{"formula": "HfO2", "sg": "Pca21", "case": "W on Hf's site, charge +1, spin 1/2, about C1 symmetry, nucleus: Hf with 7 O at 2.03 to 2.26 Å, 3.47 Å from the atom with the most spin", "xc": "DD-PBE0 on HSE06 geometries", "remark": "hardly checked against measurements for such a metal; the electron may be partly the host's own; the isotropic part lacks core polarization", "isotropic hyperfine coupling constant of ¹⁷⁷Hf [MHz]": 12.8, "¹⁷⁷Hf dipolar HFC A_dip (A∥ = A_iso + 2A_dip) [MHz]": 0.34}
{"formula": "amorphous SiO₂ with a surface OH density of 4.1 nm⁻²", "case": "band of the symmetric Si-Cl stretch of Cl bonded to Si (one mode per cell) at the reacting site before the step O-SiHCl2* + H2O → O-SiHCl(OH)* + HCl (earlier: SiHCl3 binds at O-H and loses Cl as HCl), simulation cell of 1.5 nm²", "xc": "DFT (PBEsol)", "remark": "not checked against measurements; one small patch, and a learned potential made the glass; less sure, as it couples to atoms that were held", "IR band intensity per simulation cell (electric field along the surface normal) [km/mol]": 0.2}